We ran ωB97M-V//ωB97X-D3(BJ) on the reaction SiF$_{3}$(O$_{2}$CH)(g) → SiF$_{2}$(O$_{2}$CH)(g) + F(g) (remark: not checked against measurements) and found that its BDE(0 K) is 6.79 eV. We ran ωB97M-V//ωB97X-D3(BJ) on the gas-phase dissociation Hf(MeCp)(NMe2) → Hf(NMe2) + MeCp (remark: not checked against measurements; a ground state's spin is unsure; spin-contaminated) and found that its BDE(0 K) is 4.13 eV. When the gas-phase dissociation RuCpCl(CO)2 → RuCpCl(CO) + CO is calculated with B2GP-PLYP-D3(BJ)//ωB97X-D3(BJ) (remark: not checked against measurements), the BDE(0 K) is 1.68 eV. When the gas-phase dissociation MgCl(OMe) → MgCl + OCH3 is calculated with B2GP-PLYP-D3(BJ)//ωB97X-D3(BJ) (remark: not checked against measurements), the BDE(0 K) is 4.03 eV. When the reaction GaHFCl(g) → GaFCl(g) + H(g) is calculated with CCSD(T)//ωB97X-D3(BJ) (remark: not checked against measurements), the BDE(0 K) is 3.39 eV. When the gas-phase dissociation InMe(SiMe3) → In(SiMe3) + CH3 is calculated with B2GP-PLYP-D3(BJ)//ωB97X-D3(BJ) (remark: not checked against measurements), the BDE(0 K) is 1.34 eV. When the gas-phase dissociation Si(OH)(OMe)2 → Si(OH)(OMe) + OCH3 is calculated with PBE0-D3(BJ)//ωB97X-D3(BJ) (remark: not checked against measurements), the BDE(0 K) is 2.79 eV. When the gas-phase dissociation Se(tBu)Cl → Se(tBu) + Cl is calculated with B2GP-PLYP-D3(BJ)//ωB97X-D3(BJ) (remark: not checked against measurements), the BDE(0 K) is 2.68 eV. We ran PBE0-D3(BJ)//ωB97X-D3(BJ) on cleavage of the SiCl$_{2}$–SH bond in gas-phase SiCl$_{2}$(SH) (remark: not checked against measurements) and found that its BDE(0 K) is 2.19 eV. When the reaction BOF$_{2}$(g) → BF$_{2}$(g) + O(g) is calculated with CCSD(T)//ωB97X-D3(BJ) (remark: not checked against measurements), the BDE(0 K) is 5.66 eV. We ran CCSD(T)//ωB97X-D3(BJ) on the gas-phase dissociation SiH3(OMe) → SiH3 + OCH3 (remark: not checked against measurements) and found that its BDE(0 K) is 4.73 eV. When the reaction TiFCl$_{2}$(g) → TiCl$_{2}$(g) + F(g) is calculated with CCSD(T)//ωB97X-D3(BJ) (remark: not checked against measurements), the BDE(0 K) is 6.18 eV. When cleavage of the RhH(PF$_{3}$)$_{3}$–PF$_{3}$ bond in gas-phase RhH(PF$_{3}$)$_{4}$ is calculated with PBE0-D3(BJ)//ωB97X-D3(BJ) (remark: not checked against measurements), the BDE(0 K) is 1.41 eV. When the gas-phase dissociation InMe2Et → InMeEt + CH3 is calculated with PBE0-D3(BJ)//ωB97X-D3(BJ) (remark: not checked against measurements), the BDE(0 K) is 2.58 eV. When the gas-phase dissociation HfCl(OEt) → HfCl + OEt is calculated with B2GP-PLYP-D3(BJ)//ωB97X-D3(BJ) (remark: not checked against measurements; the spin-orbit correction may lower a closed shell slightly too much; spin-contaminated; a structure keeps a stray imaginary mode), the BDE(0 K) is 5.52 eV. We ran B2GP-PLYP-D3(BJ)//ωB97X-D3(BJ) on the gas-phase dissociation TaClBr3 → TaBr3 + Cl (remark: not checked against measurements; a ground state's spin is unsure) and found that its BDE(0 K) is 4.58 eV. We ran PBE0-D3(BJ)//ωB97X-D3(BJ) on the gas-phase dissociation ZrCp(NH2) → ZrCp + NH2 (remark: not checked against measurements; a ground state's spin is unsure) and found that its BDE(0 K) is 4.22 eV. We ran B2GP-PLYP-D3(BJ)//ωB97X-D3(BJ) on the gas-phase dissociation Ga(iPr) → Ga + iPr (remark: not checked against measurements) and found that its BDE(0 K) is 2.25 eV. We ran r2SCAN-D4//ωB97X-D3(BJ) on the gas-phase dissociation SiMe2(NH2) → SiMe(NH2) + CH3 (remark: not checked against measurements) and found that its BDE(0 K) is 2.17 eV. We ran B2GP-PLYP-D3(BJ)//ωB97X-D3(BJ) on the reaction PdF$_{4}$(g) → PdF$_{3}$(g) + F(g) (remark: not checked against measurements) and found that its BDE(0 K) is 1.62 eV. We ran CCSD(T)//ωB97X-D3(BJ) on the gas-phase dissociation Ni(NH2)2 → Ni(NH2) + NH2 (remark: not checked against measurements; spin-contaminated) and found that its BDE(0 K) is 3.37 eV. When the gas-phase dissociation AlCl2(OSiMe3) → AlCl(OSiMe3) + Cl is calculated with B2GP-PLYP-D3(BJ)//ωB97X-D3(BJ) (remark: not checked against measurements), the BDE(0 K) is 4.97 eV. We ran PBE0-D3(BJ)//ωB97X-D3(BJ) on the reaction ZrOF$_{2}$(g) → ZrF$_{2}$(g) + O(g) (remark: not checked against measurements; a ground state's spin is unsure) and found that its BDE(0 K) is 7.29 eV. When the gas-phase dissociation MoCp(OH) → Mo(OH) + Cp is calculated with B2GP-PLYP-D3(BJ)//ωB97X-D3(BJ) (remark: not checked against measurements), the BDE(0 K) is 4.36 eV. When the gas-phase dissociation ZnCl(OPh) → ZnCl + OPh is calculated with ωB97M-V//ωB97X-D3(BJ) (remark: not checked against measurements), the BDE(0 K) is 2.87 eV. We ran ωB97M-V//ωB97X-D3(BJ) on In(AsH$_{3}$) → In + AsH$_{3}$ (gas phase) (remark: not checked against measurements) and found that its BDE(0 K) is -0.04 eV. When the gas-phase dissociation ZnMe2(SMe2) → ZnMe2 + Me2S is calculated with r2SCAN-D4//ωB97X-D3(BJ) (remark: not checked against measurements), the BDE(0 K) is 0.26 eV. We ran PBE0-D3(BJ)//ωB97X-D3(BJ) on the gas-phase dissociation ZrMeCl3 → ZrMeCl2 + Cl (remark: not checked against measurements) and found that its BDE(0 K) is 5.08 eV. When the gas-phase dissociation FeCp(SiH3)(CO)2 → FeCp(SiH3)(CO) + CO is calculated with PBE0-D3(BJ)//ωB97X-D3(BJ) (remark: not checked against measurements; the double hybrid and the other functionals disagree), the BDE(0 K) is 1.84 eV. We ran ωB97M-V//ωB97X-D3(BJ) on the gas-phase dissociation Fe(CO)3(NMe3) → Fe(CO)3 + NMe3 (remark: not checked against measurements) and found that its BDE(0 K) is 1.34 eV. We ran r2SCAN-D4//ωB97X-D3(BJ) on cleavage of the B(NH$_{2}$)–NH$_{2}$ bond in gas-phase B(NH$_{2}$)$_{2}$ (remark: not checked against measurements) and found that its BDE(0 K) is 4.16 eV. When the gas-phase dissociation SnMe(OMe) → SnMe + OCH3 is calculated with PBE0-D3(BJ)//ωB97X-D3(BJ) (remark: not checked against measurements), the BDE(0 K) is 3.19 eV.